* Ca2SCl2 [R-3m]: HSE06 hybrid DFT computed monolayer energy gap 4.91 eV
* rhombohedral scandium iodate (Sc(IO<sub>3</sub>)<sub>3</sub>) [#148]: HSE06 hybrid DFT computed monolayer energy gap 5.73 eV
* BiScCl6 [C2]: HSE06 hybrid DFT computed monolayer energy gap 5.06 eV
* trigonal chromium disulfide (CrS<sub>2</sub>) [#164]: r2SCAN+rVV10 computed monolayer energy gap 0.00 eV
* orthorhombic Ba<sub>3</sub>Hf<sub>2</sub>S<sub>7</sub> [#65]: HSE06 hybrid DFT computed monolayer energy gap 1.51 eV
* triclinic vanadium pentoxide (V<sub>2</sub>O<sub>5</sub>) [#1]: HSE06 hybrid DFT computed monolayer energy gap 3.90 eV
* monoclinic RhSbBr<sub>6</sub> [#5]: HSE06 hybrid DFT computed monolayer energy gap 2.33 eV
* HgIn2Se3 [C2/m]: HSE06 hybrid DFT computed monolayer energy gap 2.26 eV
* monoclinic V<sub>3</sub>SBr<sub>6</sub>Cl [#8]: HSE06 hybrid DFT computed monolayer energy gap 2.19 eV
* rhombohedral ZnMn<sub>3</sub>O<sub>7</sub>·3H<sub>2</sub>O [#148]: r2SCAN+U+rVV10 computed monolayer energy gap 2.33 eV, computed lowest spin-allowed direct gap of the isolated layer 2.34 eV
* C9H16DyNaO9 [P-1]: HSE06 hybrid DFT (remark: 4f levels left out) computed monolayer energy gap 6.52 eV
* monoclinic BiCrSe<sub>3</sub> [#11]: HSE06 hybrid DFT computed monolayer energy gap 0.95 eV
* hexagonal BaCu [#194]: r2SCAN+rVV10 computed monolayer energy gap 0.00 eV
* NiCo2O6 [Cmce]: HSE06 hybrid DFT computed monolayer energy gap 2.54 eV
* orthorhombic ZrGeSe3S [Cmc2_1]: HSE06 hybrid DFT computed monolayer energy gap 1.72 eV
* VP5O15 [P21/m]: r2SCAN+rVV10 computed monolayer energy gap 0.23 eV, computed lowest spin-allowed direct gap of the isolated layer 0.96 eV
* monoclinic FePd<sub>2</sub>Se<sub>6</sub> [#12]: HSE06 hybrid DFT computed monolayer energy gap 0.68 eV
* monoclinic Ca<sub>2</sub>MgBr<sub>6</sub> [#12]: r2SCAN+rVV10 computed monolayer energy gap 5.45 eV, computed minimum direct band gap of the monolayer 5.48 eV
* trigonal HfP<sub>2</sub>O<sub>6</sub>F<sub>2</sub> [#164]: HSE06 hybrid DFT computed monolayer energy gap 6.82 eV
* rhombohedral arsenic (As) [#166]: HSE06 hybrid DFT computed monolayer energy gap 2.23 eV
* trigonal IrTeSe [#156]: r2SCAN+rVV10 computed monolayer energy gap 0.00 eV
* tetragonal Ca<sub>3</sub>Cu<sub>2</sub>O<sub>4</sub>Br<sub>2</sub> [#139]: r2SCAN+rVV10 computed monolayer energy gap 0.50 eV, computed minimum direct band gap of the monolayer 1.33 eV
* orthorhombic titanium(III) oxychloride (TiOCl) [#59]: HSE06 hybrid DFT computed monolayer energy gap 2.36 eV
* monoclinic C<sub>14</sub>H<sub>12</sub>F<sub>2</sub>MnO<sub>6</sub> [#14]: HSE06 hybrid DFT computed monolayer energy gap 3.90 eV
* rhombohedral Ca<sub>3</sub>GeI<sub>8</sub> [#166]: HSE06 hybrid DFT computed monolayer energy gap 3.72 eV
* monoclinic Ba<sub>4</sub>RhCu [#10]: r2SCAN+rVV10 computed monolayer energy gap 0.00 eV
* tetragonal ThSbNSe<sub>2</sub> [#129]: HSE06 hybrid DFT computed monolayer energy gap 0.22 eV
* rhombohedral NiPt<sub>3</sub>O<sub>8</sub> [#166]: r2SCAN+rVV10 computed monolayer energy gap 1.13 eV, computed minimum direct band gap of the monolayer 1.20 eV, computed monolayer band gap with spin-orbit coupling 1.08 eV
* Ca2PoI2 [P-3m1]: HSE06 hybrid DFT computed monolayer energy gap 3.15 eV
* orthorhombic C<sub>4</sub>H<sub>8</sub>AgNO<sub>2</sub>S [#19]: HSE06 hybrid DFT computed monolayer energy gap 4.62 eV
* In2AlSbSe6 [C2/c]: HSE06 hybrid DFT computed monolayer energy gap 2.26 eV
* orthorhombic Pd<sub>2</sub>AuF<sub>11</sub> [#72]: HSE06 hybrid DFT computed monolayer energy gap 2.75 eV